With r2SCAN+D3(BJ), we obtain for titanium gold chloride (TiAuCl6) [P-1, #2] a calculated bandgap energy of 0.00 eV.
Calculations on Ag2AlAsS4 [P1] with HISS yield a calculated bandgap energy of 2.75 eV.